First-principles data

DD-PBE0 predicts that diffusion of the interstitial H along the Σ19 (331)[1-10] symmetric tilt grain boundary in diamond-cubic Si (charge 0) (remark: not checked against measurements; its electronic state is unsure) has an E_seg vs. the same defect in bulk Si (negative = bound) of -0.42 eV.